| Crystal | Space group | Case | Theory | Remark | Result |
|---|---|---|---|---|---|
| alpha-zirconium nitride chloride | - | nanosheet, 1 layer thick | r²SCAN+rVV10 | - | hole mass (harmonic mean over directions) 0.484 m_e |
| monoclinic Sn2Mo2S5Se3 | No. 8 | nanosheet, 1 layer thick | rVV10 | doubtful | hole mass (harmonic mean over directions) 0.707 m_e |
| monoclinic AgAuCl4 (silver tetrachloroaurate) | No. 15 | nanosheet, 1 layer thick | rVV10 | doubtful | hole mass (harmonic mean over directions) 2.734 m_e |
| GaCl | C2/m | sheet, 2 layers | rVV10 | - | hole mass (harmonic mean over directions) 0.047 m_e |
| monoclinic SbSeCl | No. 11 | nanosheet, 2 layers thick | EV93 | - | hole mass (harmonic mean over directions) 1.533 m_e |
| monoclinic Tl2ZrCl4Br2 | No. 12 | - | PBEsol | - | hole mass (harmonic mean over directions) 1.365 m_e; shear modulus (Hill average) 2.90 GPa; Young's modulus (Hill average) 8.01 GPa; Poisson's ratio (Hill average) 0.383; longitudinal speed of sound in a polycrystal 1.737 km/s |
| trigonal BeS (beryllium sulphide) | No. 164 | - | sX-LDA | - | hole mass (harmonic mean over directions) 0.811 m_e |
| hexagonal BaPtO3 (barium platinate) | No. 186 | - | LDA | - | hole mass (harmonic mean over directions) 2.548 m_e |